Task: estimate the r2SCAN+U result for Mn<sub>3</sub>CrO<sub>6</sub> [R-3, #148].
Answer: mean atomic spin moment of manganese including its induced spin density 4 μ_B

Task: estimate the r2SCAN+U result for KMnAlO<sub>4</sub> [P2/m, #10].
Answer: mean atomic spin moment of manganese including its induced spin density 3 μ_B

Q: What does r2SCAN+U give for EuI2 [P21/c]?
A: The mean atomic spin moment of europium including its induced spin density is 6.96 μ_B.

Q: What does DFT (r2SCAN) give for MgCrB<sub>4</sub> [P6/mmm, #191]?
A: The mean atomic spin moment of chromium including its induced spin density is 2.25 μ_B.

Task: estimate the r2SCAN+U result for CrNbVO<sub>6</sub> [P4<sub>2</sub>nm, #102].
Answer: mean atomic spin moment of chromium including its induced spin density 3 μ_B and mean atomic spin moment of vanadium including its induced spin density 1 μ_B

Task: estimate the DFT (r2SCAN) result for Y5Sc [Cmmm].
Answer: mean atomic spin moment of scandium including its induced spin density 0.72 μ_B

Q: What does r2SCAN+U give for post-perovskite NaCoF<sub>3</sub>?
A: The mean atomic spin moment of cobalt including its induced spin density is 3 μ_B.

Task: estimate the DFT (r2SCAN) result for NiInIO6 [P42nm].
Answer: mean atomic spin moment of nickel including its induced spin density 2 μ_B

Task: estimate the r2SCAN+U+rVV10 result for K<sub>3</sub>NaFeCl<sub>6</sub> [C2/c, #15].
Answer: mean atomic spin moment of iron including its induced spin density 4 μ_B

Task: estimate the r2SCAN+U+rVV10 result for Cs<sub>3</sub>CoI<sub>5</sub> [Pnma, #62].
Answer: mean atomic spin moment of cobalt including its induced spin density 3 μ_B

Q: What does DFT (r2SCAN) give for Na<sub>6</sub>IrO<sub>6</sub> [R-3, #148]?
A: The mean atomic spin moment of iridium including its induced spin density is 3 μ_B.

Task: estimate the r2SCAN+U result for RbSrCrF<sub>6</sub> [Imma, #74].
Answer: mean atomic spin moment of chromium including its induced spin density 3 μ_B

Q: What does DFT (r2SCAN) give for BaNiSe<sub>2</sub> [P4/nmm, #129]?
A: The mean atomic spin moment of nickel including its induced spin density is 1.13 μ_B.

Q: What does r2SCAN+U give for LiCrPO4 [P21/m]?
A: The mean atomic spin moment of chromium including its induced spin density is 4 μ_B.

Task: estimate the DFT (r2SCAN) result for Nd<sub>2</sub>NiMnO<sub>6</sub> double perovskite.
Answer: mean atomic spin moment of nickel including its induced spin density 1.83 μ_B and mean atomic spin moment of manganese including its induced spin density 3.15 μ_B

Q: What does r2SCAN+U give for CaMnF<sub>5</sub> [P2<sub>1</sub>/c, #14]?
A: The mean atomic spin moment of manganese including its induced spin density is 4 μ_B.